DFT results

Compound	Case	Method	Remark	QTAIM charge on the reacting P atom at the transition state [e]	QTAIM charge on the reacting Ga atom at the transition state [e]	QTAIM charge on the reacting H atom at the transition state [e]	QTAIM charge on the reacting Cl atom at the transition state [e]
otherwise clean GaP(110)	reaction Cl* + H* → HCl(g) (recombinative desorption) at two bonded surface atoms (Ga-Cl and P-H), 1.25 nm² cell	r2SCAN+rVV10	charges from the smooth valence density	-0.79	0.94	0.25	-0.47